Crystal; Case; Theory; Remark; ¹¹⁵In quadrupolar coupling constant C_Q [MHz]; η_Q
amorphous InGaZnO4 (cooled at 270 K/ps); In atom (bonded to 6 O at 2.17 to 2.32 Å), defect-free, quenched sample 8; DFT-r2SCAN; "such values missed their lab check, which had only other elements; a learned potential made the glass"; -193; 0.79